Calculated properties

Compound; Space group; System; Method; Remark; Threshold defect concentration (lowering the lattice thermal conductivity at 300 K by 10%) [cm⁻³]; Threshold defect concentration (lowering the lattice thermal conductivity at 300 K by 50%) [cm⁻³]
3C-SiC; F-43m; Hf on Si's site, neutral; r2SCAN + T-matrix and Boltzmann transport; this method missed its lab check; 1.5e+18; 3.8e+19